Computed values

When the reaction YCl2* + F* + SiCl4(g) → YCl3* + SiFCl3(g) at a top Y atom (originally bonded to 8 F) on YF3(010) (1.66 nm² cell) is calculated with HSE06-D3(BJ)//r2SCAN+rVV10 (remark: not checked against measurements), the ΔE_rxn for the ligand-uptake step is -0.41 eV.